First-principles data

r2SCAN predicts that Sc at the Σ17 (530)[001] symmetric tilt grain boundary in bcc Mo (one solute atom per 0.87 nm²) (remark: not checked against measurements) has an E<sub>seg</sub>^FS (substitutional site in bulk Mo → as-cleaved surface site, negative = bound) of -0.96 eV.